SiH2SiH2* → 2 SiH2* on the Si-terminated IrSi(011) surface (b < a < c)
functional: rev-vdW-DF2
remark: this method missed its lab check; an adsorbate has partly split; a pose with a barely broken bond is lower
activation barrier from the adsorbed reactant: 0.50 eV

reaction Ta(N(CH3)2)4(NH2)* → Ta(HN(CH3)2)(N(CH3)2)3(NH)* on N-terminated ε-TaN(10-11)
functional: optB88-vdW//rev-vdW-DF2
remark: the same calculation in rev-vdW-DF2 missed its lab check
activation barrier from the adsorbed reactant: 1.07 eV

the reaction AlH(N(CH3)2)* → Al(N(CH3)2)* + H* on Al-terminated Al3Ta(110)
functional: RPBE//rev-vdW-DF2
remark: the top lies below the separated reactants or products
activation barrier from the adsorbed reactant: 0.72 eV

Al(CH3CH(CH2)CH3)F* → AlF* + CH3CH(CH2)CH3* on the Al-terminated γ-TiAl(110) surface
functional: r²SCAN+rVV10//rev-vdW-DF2
remark: the same calculation in rev-vdW-DF2 missed its lab check; the slab's lower magnetic state isn't used; the top lies below the separated reactants or products
activation barrier from the adsorbed reactant: 0.55 eV